Crystal & Symmetry & System & Functional & Remark & Result \\
\hline
SiMe4 adsorbed on α-cristobalite SiO2(101) with 4.9 Si-CH3 per nm² & - & coverage 0.61 per nm², intact & r2SCAN+rVV10 & not checked against measurements & adsorption energy, defined as E(adsorbate/surface) − E(surface) − E(free adsorbate) -0.30 eV \\
the reaction CH3C(CH2)N* + O* → CH3C(CH)N* + OH* on Ni(111) & - & - & rev-vdW-DF2 & this method missed its lab check & barrier height from the separately adsorbed reactants 1.24 eV \\
amorphous InGaZnO4 (a-InGaZnO4) & - & O atom (neighbours Ga at 1.90 Å (which has 4 O), Zn at 2.05 Å (4 O), In at 2.16 Å (5 O), In at 2.30 Å (6 O)), quenched, defect-free, sample ID 3, 1 eV broadening applied, energy calibrant: measured ZnO peak & LAK with a full core hole on r2SCAN geometries & not checked against measurements; a learned potential made the glass & O K-edge absorption intensity at the top of peak 1 of 4 (as a cross section) 1.27 Mb; O K-edge XANES peak height (absolute cross section, 2nd of 4 peaks) 0.83 Mb; peak absorption cross section σ_peak at the oxygen K edge (3rd peak out of 4) 0.71 Mb; σ_abs at the 4th of 4 O K-edge maxima 0.37 Mb \\
O at the Σ11 (113)[1-10] symmetric tilt grain boundary in fcc Cu & - & 1.18 solute atoms per nm² & r²SCAN & this method missed its lab check & most negative segregation energy among the sites, from the most stable site in bulk Cu (negative = attractive) -0.69 eV \\
3C-SiC & F-43m & F on C's site, 3C polytype, charge +2, spin 1/2, about C3v symmetry & HSE & probably depends on the cell's size & sum of C atomic spin populations 0.17 electrons; sum of F atomic spin populations 0.05 electrons; sum of Si atomic spin populations 0.78 electrons \\
reaction NH3* → NH2* + H* on Ru(0001) precovered with 0.6 cymene per nm² & - & 1.59 nm² cell, cymene: p-cymene & RPBE//rev-vdW-DF2 & the clean surface's cell may differ in width & TS energy shift, covered minus clean surface, gas-referenced 0.10 eV \\
bare W(110) & - & reaction [S]* + ZrCl4 → Cl* + [S]ZrCl3* at a full inhibitor layer of butanethiol (bound by BuSH → C4H9* + S* + ½ H2; 2.7 per nm²), 1.48 nm² cell, gas at 10 Pa & transition-state theory on r2SCAN+rVV10 & not checked against measurements; no saddle was found; the product can fall back, so it assumes a further step that takes 1 s; the products lie above the transition state; with estimated vibrations & log10 of the site-normalised net rate (s⁻¹) at 150 °C, parallel reactions not considered -6.0; log10 of the site-normalised net rate (s⁻¹) at 250 °C, parallel reactions not considered -7.5; log10 of the site-normalised net rate (s⁻¹) at 350 °C, parallel reactions not considered -8.5 \\
P21/c monoclinic phase of ZrO2 with Nd dopants at 12.5% of cation sites and charge-neutralizing O vacancies at 3.12% of sites & - & zero pressure, one Zr28Nd4O62 SQS & HSE06 on r2SCAN+rVV10 geometries & not checked against measurements; the polar phase is strongly distorted & energy relative to the polar orthorhombic Pca2_1 phase -24.1 meV per formula unit \\
gaseous GaMe2(OtBu)⁻ & - & doublet, anion of: (tert-butoxo)dimethylgallium & ωB97X-D3(BJ) & the ion is at best metastable & zero-point energy 5.319 eV \\
bare Mo(110) & - & reaction MoOF4 → MoOF3* + F*, 1.12 nm² cell, gas at 10 Pa & transition-state theory on optB88-vdW//r2SCAN+rVV10 & r2SCAN+rVV10 missed its lab check on sticking probabilities; an upper limit; no saddle was found & log10 of the probability of reaction per gas-surface collision at 250 °C 0.0 \\
m-hafnium(IV) oxide & - & substitutional zirconium on the hafnium site, defect charge of 0 & r²SCAN & - & Bader effective charge of an individual O atom at a distance of 2.0 Å from the defect center -1.30 e; Bader effective charge of an individual O atom at a distance of 2.1 Å from the defect center -1.30 e; average Bader charge of 2 O atoms 2.2 Å from the defect center (lower-valued of 2 types at that distance) -1.35 e; Bader charge on a single O atom at 2.2 Å from the defect centre, the higher of 2 distinct values there -1.29 e; average net Bader charge of 2 oxygen atoms at a distance of 2.3 Å from the defect centre -1.35 e; Bader effective charge of an individual Hf atom at a distance of 3.3 Å from the defect center 2.65 e \\
the gas-phase dissociation GaMe2(NCO)⁺ → GaMe2 + NCO⁺ & - & - & ωB97M-V//ωB97X-D3(BJ) & not checked against measurements & reaction energy for dissociation at 0 K 6.94 eV \\
hexagonal YRhIn & P-62m, No. 189 & at the r2SCAN equilibrium geometry & HSE06 + Boltzmann transport with a constant relaxation time & the same calculation in r2SCAN missed its lab check on Hall coefficients for a constant mean free path; so anisotropic that a polycrystal's value can lie far from the mean & ordinary R_H (B ∥ a, B → 0, 295 K) -0.911 ×10⁻¹⁰ m³/C; ordinary weak-field Hall coefficient at 295 K with the field along the c axis (negative for electron-like carriers) -7.84 ×10⁻¹⁰ m³/C; direction-averaged initial slope dρ_H/dB of the ordinary Hall resistivity at 295 K (negative if electron-like) -3.22 ×10⁻¹⁰ m³/C \\
CHCCHCO adsorbed on the (111) facet of CoSi2 with Si as the terminating layer & - & - & RPBE//rev-vdW-DF2 & the same calculation in rev-vdW-DF2 missed its lab check & energy of adsorption (negative = exothermic) -1.87 eV; formation energy taking CH4(g), H2O(g) and H2(g) as reference states 6.94 eV \\
clean (0001) facet of Co & - & reaction Ru(EtCp)(NC4H4) → Ru(EtCp)* + NC4H4* (Ru(EtCp)(NC4H4) = (ethylcyclopentadienyl)(pyrrolyl)ruthenium), A = 0.84 nm² per cell & r2SCAN+rVV10 & this method missed its lab check on barriers; from a constrained structure, not a true saddle & E_TS relative to the separated reactants -2.05 eV \\
otherwise H-passivated Si(001)-(2×1) surface & - & band of the Ge-B stretch of BH2 bonded to Ge and Si (mixed with the Si-B stretch of BH2 bonded to Ge and Si; motion of the slab's own bonds; one mode per cell) at the reacting site after the step B2H6(g) → BH3* + BH3(g) (at the two atoms of one dimer (bare Si and bare Ge)), in-plane cell area of 2.4 nm² & r2SCAN+rVV10 & the product may have lower forms & mean bond length ⟨r⟩ of the stretching bonds 2.109 Å; bond-projected interatomic force constant in Cartesian coordinates 6.7 eV/Å²; contribution of the assigned motion to the band 44 % \\
aqueous-phase reaction of HF and H3O⁺ with the Si cluster model Si(SiH3)2(OH)-SiH3 that breaks the Si–Si bond & - & 1 M pre-complexed etchant, +3 explicit H2O, associative route & LC-ωPBE-D3(BJ)/SMD//B3LYP-D4 & this method missed its lab check & G(reactant complex) − G(separated reactants) at 25 °C 25.5 kJ mol⁻¹; Gibbs activation energy ΔG‡ of TS1 measured from the separate reactants (3 H transfers with formation of the Si-F bond, 25 °C) 87.1 kJ mol⁻¹; Gibbs energy of the addition intermediate at 25 °C measured from the isolated reactants 89.7 kJ mol⁻¹; relative Gibbs energy of TS2 at 25 °C (Si-Si bond cleavage and 2 H transfers, separated reactants = 0) 141.4 kJ mol⁻¹ \\
alpha-quartz germanium(IV) oxide & P3121, No. 152 & missing germanium atom, defect charge of -2 & r²SCAN & - & Bader effective charge of an individual Ge atom at a distance of 3.1 Å from the defect center 2.43 e; Bader effective charge of an individual Ge atom at a distance of 3.2 Å from the defect center 2.48 e; average Bader charge of 2 O atoms 3.7 Å from the defect center (lower-valued of 2 types at that distance) -1.29 e; Bader charge on a single O atom at 3.7 Å from the defect centre, the higher of 2 distinct values there -1.24 e; Bader effective charge of an individual O atom at a distance of 3.8 Å from the defect center -1.26 e; Bader effective charge of an individual Ge atom at a distance of 4.1 Å from the defect center 2.50 e \\
a-In–Ga–Zn–O with cation ratio In:Ga:Zn = 10:1:1 & - & In atom (with a share of the trapped electrons; neighbours O at 2.09, 2.15, 2.34 and 2.37 Å; nearest metal Zn at 3.14 Å; 1.75 Å from the defect) at an O vacancy (charge 0; the missing O was bonded to 2 In and 1 Zn; nearest metals In at 1.7 Å, In at 1.9 Å, Zn at 2.1 Å, In at 3.4 Å and In at 3.5 Å) & HSE06 ΔSCF on r2SCAN geometries & not checked against measurements; a learned potential made the glass; it may ionize in a larger cell & E_B(In 3d) − ⟨E_B(In 3d, defect-free film)⟩ -0.92 eV \\
L10 PtZn & P4/mmm & (110) top surface, current in that plane and perpendicular to [001], single crystal with fully diffuse surfaces & r2SCAN + a Boltzmann size-effect model & not checked against measurements; its bulk resistivity comes from a calculation that missed its lab check & resistivity of a 5 nm wide square wire at 295 K 30.8 μΩ·cm; resistivity of a 10 nm wide square wire at 295 K 17.3 μΩ·cm; resistivity of a 20 nm wide square wire at 295 K 10.4 μΩ·cm \\
Ir(111), with a quarter layer of O in fcc hollows (2×2) & - & Ru atom (bonded to H and 10 C) of intact adsorbed Ru(EtCp)2, coverage 0.98 per nm² & r2SCAN ΔSCF on r2SCAN+rVV10 geometries & not checked against measurements; partly dissociated, with a bond stretched by over 18%; less sure for a transition metal in a compound & core-level Ru 3d5/2 binding-energy shift (relative to Ru bonded to 10 C in gaseous Ru(EtCp)2, after adding the adsorbate-free surface's work function) 0.92 eV; initial-state part of the Ru 3d5/2 shift (relative to Ru bonded to 10 C in gaseous Ru(EtCp)2, after adding the adsorbate-free surface's work function) 2.75 eV; final-state (screening) part of the Ru 3d5/2 shift (relative to Ru bonded to 10 C in gaseous Ru(EtCp)2, after adding the adsorbate-free surface's work function) -1.83 eV \\
amorphous Al2O3 on an amorphous In3GaZn2O8 substrate & - & In atom (bonded to 4 O at 2.08 to 2.12 Å; 4.0 Å from the defect's centre; 0.8 Å into the amorphous Al2O3 from the interface) at an O vacancy with added H (charge +3; 2.2 Å into the amorphous In3GaZn2O8 from the interface) in a stack & PBEsol ΔSCF on HSE06 geometries & atoms' shifts narrowly missed their lab check; one small model of the interface; includes a wider rearrangement of the stack; atoms move off their sites; the passivant doesn't stay bonded at the defect; a final state kept from drawing electrons into an empty level & XPS binding-energy shift of In 3d from the same atom's defect-free value 1.09 eV; In 3d ΔBE, initial-state part (with defect minus without, same atom) 1.11 eV; final-state contribution to the In 3d core-level shift relative to the same atom without the defect -0.02 eV \\
cubic diamond (carbon) & - & substitutional oxygen neighboring substitutional germanium, ground-state configuration in each charge state & HSE & - & acceptor ionization energy (1−/0) 3.78 eV; pressure derivative of the (0/-1) level position above the valence-band maximum 10 meV/GPa; pressure coefficient of E_C − ε(0/-1) -5 meV/GPa \\
dissociation of gas-phase AsH2(SH)⁺ into AsH(SH)⁺ and H & - & - & ωB97M-V//ωB97X-D3(BJ) & not checked against measurements & reaction energy for dissociation at 0 K 1.75 eV \\